amorphous multicomponent oxide with In, Ga and Zn cations in a mole ratio of 2:2:1, O atom (neighbours Ga at 1.81 Å (which has 4 O), Ga at 1.95 Å (5 O), Zn at 2.08 Å (5 O)), quenched structure 6, no defects, broadening of 1 eV, energy axis shifted so the ZnO peak matches experiment
functional: LAK with a full core hole on r2SCAN geometries
remark: such values missed their lab check; a learned potential made the glass
oxygen K-edge photoabsorption onset (defined by σ reaching 0.25 Mb): 532.25 eV
normalized first moment of the O K-edge XAS spectrum over 528–548 eV: 538.55 eV
E_peak (O K-edge XAS, peak 1 of 3): 534.5 eV
hν at the 2nd of 3 O K-edge absorption maxima: 537.4 eV
E_peak (O K-edge absorption, peak 3 of 3): 542.4 eV

OsAl in #221, He hopping between interstitial positions
functional: RPBE + harmonic transition-state theory on rescaled r2SCAN geometries and vibrations
remark: not checked against measurements; most of the impurity would be trapped at vacancies, so a measured diffusivity would be lower
log10 diffusivity (m²/s, T = 100 °C): -15.2
log10 diffusivity (m²/s, T = 400 °C): -11.3
log10 diffusivity (m²/s, T = 800 °C): -9.4
activation energy for diffusion from the Arrhenius slope at 400 °C: 0.66 eV
log10 of the diffusion pre-exponential factor D0 (m²/s) at 400 °C: -6.3

ClF₃ on hydroxylated β-Ga₂O₃(010) carrying 5.8 on-top and 5.8 bridging OH groups per square nanometre, coverage 0.73 per nm², reacted: split into F2Cl (on O) and F (on Ga), 1 Cl-F bond opened
functional: ωB97M-V//r2SCAN+rVV10
remark: not checked against measurements; other products may be lower
adsorption energy of the reacted state relative to the gas-phase molecule (negative if exothermic): -2.46 eV

bare Al(111) surface, ordered monolayer of the alkyne C20H38 (R-C≡CH → RCC* + ½ H2, R = octadecyl), 3.63 × 10¹⁴ molecules/cm², 1 per cell
functional: r2SCAN+rVV10 on rev-vdW-DF2 geometries
remark: not checked against measurements; a thicker slab binds a little more weakly
average reaction energy per adsorbate (uncoated surface and gas as reference, negative = favourable): -1.97 eV

H₂O(a) → OH(a) + H(a) on the Rh(211) surface with a preadsorbed chlorine density of 5.6 atoms/nm², cell cross-section 1.07 nm^2
functional: RPBE//rev-vdW-DF2
reaction barrier measured from the adsorbed reactant: 1.24 eV
transition-state energy relative to the separately adsorbed products: 0.70 eV
energy of the activated complex relative to the reactant in the gas phase: 1.04 eV
difference in gas-referenced transition-state energy between the covered and clean surfaces (covered − clean): 0.40 eV

2H-AlN, complex formed by C replacing N and B replacing Al (C(N)–B(Al)), charge -1, Cs symmetry, atom: the defect's C, with 1 B and 3 Al as neighbours
functional: r2SCAN
ωE (stiffest axis, all other atoms clamped): 769 cm⁻¹
ν̃_E (intermediate-stiffness axis, all other atoms fixed): 714 cm⁻¹
lowest vibrational wavenumber from the single-atom partial Hessian (all other atoms frozen): 689 cm⁻¹

diffusion of the pair of substitutional As and a vacancy on Si sites along the (114)[1-10] symmetric tilt grain boundary in C11b MoSi2
functional: PBEsol
remark: not checked against measurements
ΔE_seg (reference: same defect in bulk MoSi₂, negative = segregation favored): -2.47 eV

the gas-phase ligand exchange CrO2Cl2 + AlH(CH3)2 → CrH(O)2Cl + Al(CH3)2Cl
functional: ωB97M-V//ωB97X-D3(BJ)
remark: not checked against measurements; one step's saddle wasn't found in DFT
298 K enthalpy of the transition structure for elementary step 1 of 2 on the singlet PES relative to infinitely separated reactants: -17.2 kJ/mol

bilayer of GaSe-type GaInSe2 (Se-Ga-In-Se from the bottom) sliding from AbbA BccB to AbbA CaaC stacking, bottom-up stacking notation, uppercase anions
functional: r2SCAN+rVV10
remark: not checked against measurements
magnitude of the electrostatic potential step across a lone GaSe-type GaInSe2 layer on this lattice: 0.255 V
change in the electrostatic potential step (top vacuum minus bottom vacuum): 21.6 mV
reversible 2D polarisation P⊥ (half the absolute change in perpendicular dipole moment per unit area): 0.095 pC/m
interlayer binding energy (in AbbA BccB stacking): 14.91 meV/Å²
sliding barrier (out of AbbA BccB stacking): 17.35 meV per unit cell
sliding barrier per area (out of AbbA BccB stacking): 1.336 meV/Å²

diamond cubic Si, Tc substitutional (Tc(Si)), total magnetic moment 1 μB for q = 0 and 0 μB for q = -1
functional: r2SCAN
remark: such barriers missed their lab check, and real ones can be far lower
electron capture barrier Eb (classical, CCD, initial charge state q = 0): 1.13 eV
Marcus barrier for electron capture in charge state 0: 1.23 eV
classical activation energy for hole capture at charge -1, from the CC diagram: 0.11 eV
Marcus barrier for hole capture in charge state -1: 0.09 eV

amorphous In-Zn-O with In:Zn = 1:1, Zn atom (neighbours O at 1.93, 1.97 and 2.20 Å; H at 1.59 Å; nearest metal Zn at 2.78 Å; 1.59 Å from the defect) at an O vacancy with one H 2.2 Å away (charge -1; as H on metal; the missing O was bonded to 2 In and 1 Zn; the metals nearest to the vacant site are In at 1.6 Å, In at 1.8 Å, Zn at 2.3 Å, In at 3.2 Å and In at 3.3 Å)
functional: r2SCAN
remark: such values missed their lab check; a learned potential made the glass; the structure isn't a minimum in HSE06; it may ionize in a larger cell; metals trap two of the electrons, and in HSE06 such forms are almost never as stable as charge +1
⁶⁷Zn quadrupolar coupling constant C_Q: 33.4 MHz
electric field gradient asymmetry parameter: 0.48

amorphous multicomponent oxide with In, Ga and Zn cations in a mole ratio of 3:2:1, Ga atom (bonded to 4 O at 1.82 to 1.85 Å), quenched sample no. 5, free of defects
functional: LAK on r2SCAN geometries
remark: such values missed their lab check; a learned potential made the glass
NQCC C_Q for Ga-71: -7.4 MHz

monoclinic HfO₂, complex formed by N replacing O and In replacing Hf (N(O)–In(Hf)), charge +3, spin 1/2, on the O site with 3 Hf at a mean 2.08 Å, about C1 symmetry, nucleus: In with 6 O at 2.07 to 2.26 Å, part of the defect, 2.93 Å from the atom with the most spin
functional: HSE06
remark: the isotropic part lacks core polarization
¹¹⁵In hyperfine A-tensor eigenvalue with the smallest absolute value: -6.30 MHz
principal ¹¹⁵In hyperfine coupling constant of intermediate magnitude: -7.45 MHz
largest-magnitude principal component of the indium-115 hyperfine interaction: -8.00 MHz

SiO2 on the polar faces of 4H-SiC, C atom (bonded to 4 Si at 1.86 to 1.93 Å; 2.1 Å from the defect's centre; 6.3 Å into the 4H-SiC from the interface at the Si face (0001) of 4H-SiC) at a Si vacancy (charge -2; 5.8 Å into the 4H-SiC from the interface at the Si face (0001) of 4H-SiC) in a stack
functional: HSE06 ΔSCF
remark: atoms' shifts narrowly missed their lab check; one small model of the interface
ΔBE (C 1s, same atom, with defect minus without): -1.30 eV

aqueous Si-Ge scission with OH⁻ as the etching species (SiH₂(GeH₃)-GeH₃ cluster for SiGe), 6 additional explicit waters, etchant concentration 1 mol/L, direct mechanism with no adduct formation, alternative to the lowest-energy path located
functional: LC-ωPBE-D3(BJ)/SMD//B3LYP-D4
remark: this method missed its lab check; ωB97M-V's barriers for Ge and SiGe are far above those from measured etch rates
Δ‡G at 25 °C (greatest increase from the reactants or any preceding local minimum): 63.3 kJ/mol

bare (110) face of In₀.₅Ga₀.₅As, surface As atom (bonded to 2 Ga and In, and to O of the adsorbate; 0.5 Å below the adsorbate-free surface's top heavy atom) beside reacted H2O2 (split into OH (on As) and OH (on Ga)), surface coverage 0.69 nm⁻²
functional: PBEsol ΔSCF on r2SCAN+rVV10 geometries
remark: its lab check passed, but had no case like this; the alloy is an ordered stand-in; other products may be lower
ΔBE(As 3d5/2) vs. the substrate peak: 1.09 eV